DFT results

| Compound | Space group | Theory | Result |
|---|---|---|---|
| Mg3P2 | P-3m1 | r2SCAN meta-GGA | net moment 0.0 μB/atom |
| Al₂NbTi₃ | #164 | r2SCAN meta-GGA | energy of formation -0.4 eV/atom |